First-principles data

According to DFT-r2SCAN, the (0001) surface plane of YZnSn (P6₃/mmc, hexagonal) (terminated by Y over Zn and, on the other side, terminated by Zn over Sn) has a mean surface energy of 1.40 J/m² and a mean tensile surface stress averaged over directions of -0.4 N/m. According to r2SCAN+U, the (110) surface of Zn2V3O8 (P1) (ending in Zn over 2 O, V, 2 O, Zn and V2O3 and, on the other side, ending in O over V2O3) has a mean surface energy of 0.94 J/m² and a mean tensile surface stress averaged over directions of 1.2 N/m. According to DFT-r2SCAN, the (101) surface plane of SrMg₂PtAu (I4mm, tetragonal) (terminated by half a layer of Sr over Mg) has a mean surface energy of 0.94 J/m² and a mean tensile surface stress averaged over directions of 0.6 N/m. At the DFT-r2SCAN level, the (10-10) surface of LiGaGe (P63mc) (ending in 2 Li over GaGe and, on the other side, ending in GaGe over GaGe) shows a mean surface energy of 0.90 J/m² and a mean tensile surface stress averaged over directions of 0.9 N/m. At the DFT-r2SCAN level, the (001) surface plane of SrNi₂P₂ (I4/mmm, tetragonal) (terminated by Sr over P and, on the other side, terminated by P over 2 Ni) shows a mean surface energy of 0.99 J/m² and a mean tensile surface stress averaged over directions of -0.3 N/m. According to DFT-r2SCAN, the (010) surface plane of TmP₅ (thulium pentaphosphide) (P2₁/m, monoclinic) (terminated by TmP over P and, on the other side, terminated by P over P and P) has a mean surface energy of 0.98 J/m², a filled surface states above valence top of 0.24 eV and a mean tensile surface stress averaged over directions of 1.1 N/m. According to DFT-r2SCAN, the (101) surface plane of layered perovskite SRO214 (terminated by O over Sr and, on the other side, terminated by Sr over O) has a mean surface energy of 1.30 J/m² and a mean tensile surface stress averaged over directions of 1.1 N/m. At the DFT-r2SCAN level, the (10-1) surface plane of Fe₅O₇ (C2/m, monoclinic) (terminated by half a layer of FeO over FeO and O) shows a mean surface energy of 1.40 J/m² and a mean tensile surface stress averaged over directions of -1.7 N/m.